Simulation summary

HfSiO4 (I41/amd), N on O's site next to Si on Hf's site, charge 0, spin 1/2, about Cs symmetry, nucleus: O with 1 Si at 1.59 Å and 1 Hf at 1.99 Å, 2.83 Å from the atom with the most spin, mean of 2 alike by DD-PBE0 on HSE06 geometries => a_iso(¹⁷O) -1.87 MHz, uniaxial hyperfine constant b of the oxygen-17 nucleus (A∥ = a + 2b) -1.50 MHz, ¹⁷O quadrupolar coupling constant C_Q -3.72 MHz, Voronoi spin population of the atom 0.006 electrons
bare (111)-oriented iridium surface, C atom (bonded to H, 2 C and Co; C-C 1.50 to 1.51 Å, C-Co 2.02 Å) of intact adsorbed CoCp2, coverage 0.98 per nm² by RPBE ΔSCF on r²SCAN+rVV10 geometries (remark: its lab check passed, but had no case like this; partly dissociated, with a bond stretched by over 18%; may be in another magnetic state) => C 1s core-level binding energy (CLBE, Fermi-level reference, aligned to one measured peak) 283.43 eV
SiH2⁻ + PH3 dissociation channel of gas-phase SiH2(PH3)⁻ (a loose complex of fragments) by ωB97M-V//ωB97X-D3(BJ) (remark: not checked against measurements) => D(0 K) 0.14 eV
non-crystalline SiO2 with Si-CH3 groups at 4.1 per nm², one impact of a neutral 25 eV Ar atom, incident along the normal, on a line that passes 1.54 Å from O 3.2 Å below the top and 1.40 Å from O 5.8 Å below the top, slab at 0 K, at the moment of the greatest force on the projectile by r²SCAN (remark: not checked against measurements; one trajectory, not a mean; a learned potential made the glass) => potential energy referenced to the undisturbed surface and a distant projectile 14.67 eV
the gas-phase abstraction Rh(EtCp)(CO)2 + NH2 → Rh(cyclo[C(CH2CH2)CHCHCHCH])(CO)2 + NH3 by ωB97M-V//ωB97X-D3(BJ) (remark: this method missed its lab check on activation energies) => enthalpy of activation at 298 K (doublet pathway, from separated reactants) 30.5 kJ mol⁻¹
elemental silicon (Si) (P63/mmc), hexagonal-diamond structure, in tension along [0001], other stresses relaxed by RPBE (remark: the same calculation in r2SCAN missed its lab check) => ideal strength in tension (first peak of the true stress vs. strain curve) 18.5 GPa
titanium monoaluminide (TiAl) (P4/mmm), L10 structure, in compression along [001], other stresses relaxed by r²SCAN (remark: past the first instability in r2SCAN) => length of the most stretched Ti–Ti bond at 12% compressive strain 2.953 Å, length of the most stretched Ti–Ti bond at 14% compressive strain 2.988 Å
metal-insulator-metal stack of monoclinic (010) ZrO2 with (001) TiN electrodes and an additional oxygen dose of 5.5 × 10¹⁴ atoms/cm², O atom (bonded to 1 C at 1.30 Å, 1 Ti at 2.08 Å and 1 Zr at 2.18 Å; bonded to the added C; 1.7 Å into the monoclinic ZrO2(010) from the electrode's outer plane) at interstitial C (1.3 Å outside the electrode's outer plane) in a stack by PBEsol ΔSCF on r²SCAN geometries (remark: atoms' shifts narrowly missed their lab check; one small model of the interface; the oxide's binding energies are probably too high) => O 1s XPS peak position in binding energy (E_F = 0, calibrated to one measured peak) 532.54 eV